First-principles data

## Sr2Au6Ga3 (space group R-3c), r2SCAN structure
r2SCAN + spin-orbit coupling results
product ρλ of resistivity and mean free path (constant mean free path, along a): 27.8 ×10⁻¹⁶ Ω m²
product ρλ of resistivity and mean free path (constant mean free path, along c): 33.4 ×10⁻¹⁶ Ω m²
product ρλ of resistivity and mean free path (constant mean free path, from the conductivity's mean over directions): 29.5 ×10⁻¹⁶ Ω m²

## reaction BOF(g) + e⁻ → BO⁺(g) + F⁻(g) + e⁻
r2SCAN-D4//ωB97X-D3(BJ) results
remark: not checked against measurements
thermochemical threshold energy at 0 K: 16.76 eV

## gas-phase dissociative electron attachment e⁻ + MoCp → Mo⁻ + Cp
ωB97M-V//ωB97X-D3(BJ) results
remark: not checked against measurements
thermochemical threshold energy at 0 K: 1.76 eV

## amorphous In-Ga-Zn oxide (In:Ga:Zn = 4:2:3), O atom (bonded to 3 In; 3.11 Å from the defect) at an O vacancy holding one H (charge -1; as H on metal; the missing O was bonded to 1 In, 1 Ga and 1 Zn; nearest metals Zn at 1.8 Å, In at 1.8 Å, In at 2.8 Å, In at 2.9 Å and Ga at 3.1 Å)
LAK on r2SCAN geometries results
remark: such values missed their lab check; a learned potential made the glass; metals trap two of the electrons, and in HSE06 such forms are almost never as stable as charge +1
quadrupole coupling C_Q of ¹⁷O: 3.21 MHz